Computed values

formula; space group; case; functional; remark; surface energy [J/m2]
Nb3 Ru5 Ti2; C2/m, No. 12; (100) surface, 12.9 Å slab; SevenNet-l3i5 (machine-learned potential); -; 1.52
Ca1 Ni1 Ru1 Si2; I-4m2, No. 119; (100) surface, 4.0 Å slab; BLYP; doubtful: it includes the strain energy of another functional's geometry; 1.32
Au5 Pd4; Immm, No. 71; (001) surface, 11.9 Å slab; LDA; doubtful: it includes the strain energy of another functional's geometry; 2.17
Pd5 Pt4 Zn4; I4/m, No. 87; (110) surface, 6.8 Å slab; PBEsol; -; 1.97
Nb1 Ni4; Imma, No. 74; (100) surface, 7.6 Å slab; PET-OMat-S (machine-learned potential); -; 2.20
Ca1 Mn1 O1 S1; Cmc2_1, No. 36; (100) surface, 9.4 Å slab; HSE06; not the ground state; 0.85
Au6Ag5Ge; Immm; (001) surface, 12.2 Å film; PBEsol; -; 1.16
Co5 Cu2; Immm, No. 71; (100) surface, 4.9 Å slab; AM05; doubtful: it includes the strain energy of another functional's geometry; 2.80
Si1 Ta3; I-4, No. 82; (110) surface, 14.4 Å slab; SevenNet-0 (machine-learned potential); -; 2.30
Ag2 Ge1 Hg1 Se4; I-42m, No. 121; (100) surface, 5.9 Å slab; r2SCAN; -; 0.38
ordered CdS0.8Te0.2; I-4m2, No. 119; (100) surface, 4.2 Å slab; PET-MAD-S 1.6 (machine-learned potential); -; 0.34
Rh2 Ta1; Pnma, No. 62; (001) surface, 12.3 Å slab; r²SCAN+SOC; doubtful: it includes the strain energy of another functional's geometry; 2.44
Ge1 Te4 Y5; I4/m, No. 87; (001) surface, 12.0 Å slab; HSE06; doubtful: it includes the strain energy of another functional's geometry; 0.46
Pt1 Rh2; Pnma, No. 62; (100) surface, 8.1 Å slab; PBEsol; -; 2.71
O4 Ti1 V1; P2_1/m, No. 11; (001) surface, 17.9 Å slab; PBEsol; -; 0.77
Ca1 Co4 In6; I-42m, No. 121; (001) surface, 9.5 Å slab; HSE06; doubtful: it includes the strain energy of another functional's geometry; 1.08
F2 H1 Li1; R-3m, No. 166; (10-10) surface, 4.3 Å slab; TM; doubtful: it includes the strain energy of another functional's geometry; 0.71
Hg2 S3 Zn1; Cmc2_1, No. 36; (100) surface, 12.1 Å slab; PBEsol; -; 0.25
Hf1 N1 Ti1; C2/m, No. 12; (001) surface, 19.4 Å slab; r2SCAN; -; 1.94
SrMgGaGe2; I-4m2; (100) surface, 6.5 Å film; HSE06; doubtful: it includes the strain energy of another functional's geometry; 0.78
CeCo2Ge2; I4/mmm; (100) surface, 8.0 Å film; PBEsol+SOC; -; 1.68
alpha-CuAlBr4; -; (101) surface, 5.0 Å slab; PET-OMAD-S (machine-learned potential); -; 0.08
Ag3 La1 Sb2; P-3m1, No. 164; (10-10) surface, 8.0 Å slab; PBEsol; -; 0.93
Cu1 Ni5; P4/mmm, No. 123; (101) surface, 4.8 Å slab; rMS-RPBEl; doubtful: it includes the strain energy of another functional's geometry; 2.20